Simulation summary

Co2Fe(001) (space group C2/m), t_film = 7.9 Å by HISS -> near-Fermi-level density of states (DOS, window half-width ≈ 0.2 eV) 0.164 states/eV per atom, spin polarization around the Fermi energy 21.70 %, max. atomic spin moment m_s 3.275 μB
B3CoW3 (space group Cmcm), neutral B interstitial (B_{i}), cell size N_atoms = 42 by r2SCAN meta-GGA -> near-Fermi-level density of states (DOS, window half-width ≈ 0.4 eV) 0.368 states/eV per atom
AlAsGa6Sb6 (space group R3m), neutral O in an interstitial position (O_{i}), 42-atom cell, μ_i = μ_i(pure element) by r2SCAN meta-GGA -> energy of formation -2.40 eV
H4KRb3 (space group Pm-3m), neutral K vacancy (V_{K}), 32-atom cell, μ_i = μ_i(pure element) by r2SCAN meta-GGA -> energy of formation 3.10 eV